We ran PBE+U on ScMn2O4 in Imma and found that its energy of formation is -2.70 eV per atom.
When AlBSb2 in P-3m1 is calculated with DFT-PBEsol (remark: doubtful: it includes the strain energy of another functional's geometry), the energy of formation is 0.35 eV per atom.